DFT results

formula, space group, system, method, result
KPb4V3O12, P63, temperature: 300, Boltzmann equation in r2SCAN+U, mode-averaged phonon linewidth normalized by frequency at room temperature in r2SCAN with a Hubbard U correction 15.5 %
Nd7Mn9O28 (neodymium manganese oxide), "Pm, #6", temperature: 300, Boltzmann equation in r2SCAN+U, mode-averaged phonon linewidth normalized by frequency at room temperature in r2SCAN with a Hubbard U correction 3.4 %; wave-like tunneling fraction of the lattice thermal conductivity at room temperature from the Boltzmann transport equation with r2SCAN+U 33.09 %